With HSE06, we obtain for the (110) surface of GaPdNb [I4mm, No. 107] (d_slab = 12.3 Å) a computed band gap of 0.00 eV.
Calculations on a (001) film of Ca2ScO3 (about 10 Å thick ({110} on the underlying cubic axes), with Sr for the outermost Ca) with HSE06 yield a computed band gap of 0.00 eV.